DFT results

CdCuO2 (space group P4/mmm) was studied in rev-vdW-DF2, where its computed electronic band gap equals 0.00 eV.
HfSn2S6 (space group C2/m) (at 3 GPa) was studied in HSE06@PBE, where its computed electronic band gap equals 1.01 eV.
Sr2ZrRuO6 (space group I4/m) was studied in optB88-vdW, where its computed electronic band gap equals 0.00 eV.
Pb4S3Se (space group R-3m) (-3% biaxial strain in the (0001) plane) was studied in HSE06 hybrid DFT (remark: doubtful: so small a gap may close between the k-points), where its computed electronic band gap equals 0.07 eV.
Bi2RuFeO6 (space group R3) was studied in DFT (PBEsol), where its computed electronic band gap equals 0.00 eV.
VPb3 (space group Pm-3n) was studied in DFT (PBE), where its computed electronic band gap equals 0.00 eV.
A 2D slab of SrBrI was studied in HSE06@PBE, where its computed electronic band gap equals 5.49 eV.
Within DFT (PBE), WHf3Se5Te3 (space group P3m1) is found to have a computed electronic band gap of 0.00 eV.